Calculated properties

Calculations on B₃C₂ErGd (space group Pmmm) (superlattice with a 2 + 2 repeat) with HSE06 yield a theoretical band gap Eg of 0.00 eV.

With HSE06, we obtain for a freestanding sheet of Bi₂Pb₂S₅ (two stacked monolayers, same orientation, sulfur above deeper-lying sulfur) a theoretical band gap Eg of 1.35 eV.

With HSE06, we obtain for CdTi (space group P4/nmm) a theoretical band gap Eg of 0.00 eV.

With PBEsol, we obtain for NiPtSc₃Ti (space group Pmma) (superlattice with a 2 + 2 repeat) a theoretical band gap Eg of 0.00 eV.